Computed values

## freestanding (001)-oriented rutile TiO₂ (P42/mnm) film 16 cation layers thick, clean slab
LDA on r2SCAN+rVV10 geometries results
remark: not checked against measurements; these methods wrongly put other TiO2 phases below rutile
total energy minus that of the bulk rutile (P42/mnm) phase: 267.0 meV per cation